Computed values

Compound  Space group  System  Theory  Remark  Specific surface energy [J/m2]
Zr4PtCu  I422  (100) surface, 10.0 Å film  PET-MAD-S 1.6 (machine-learned potential)  -  1.89
Pd8Cu3 intermetallic  C2/m  (001) surface plane, 9.4 Å thin film  r2SCAN meta-GGA  -  1.89
Sr3Al2Ge4  C2/m  (110) surface, 15.8 Å film  MACE-MPA-0+D3(BJ) (machine-learned potential)  -  0.90
Li4OBr2  I4/mmm  (100) surface plane, 9.7 Å thin film  WC  doubtful: it includes the strain energy of another functional's geometry  0.40
AgSn4Se5 (silver tin selenide)  I4/m  (110) surface plane, 6.5 Å thin film  BEEF-vdW  doubtful: it includes the strain energy of another functional's geometry  0.30
SrAg5In intermetallic  I-4m2  (100) surface plane, 10.8 Å thin film  GGA-PBEsol  -  0.93
AuAg5 intermetallic  P4/mmm  (110) surface plane, 8.2 Å thin film  AM05  -  1.25
Y3PBi2  P-3m1  (10-10) surface plane, 14.6 Å thin film  GGA-PBEsol  -  1.31
Cd2HgSSe2  P3m1  (11-20) surface, 6.4 Å film  r²SCAN+SOC  doubtful: it includes the strain energy of another functional's geometry  0.35
B3PAsSb  Cm  (010) surface, 5.1 Å film  DFT-LDA  doubtful: it includes the strain energy of another functional's geometry  1.74
LiGaSi2O6 clinopyroxene  C2/c  (001) surface plane, 5.0 Å thin film  GGA-PBEsol  -  1.35
FeSeS  P21/c  (010) surface, 13.8 Å film  PBEsol+U  doubtful: it includes the strain energy of another functional's geometry  1.14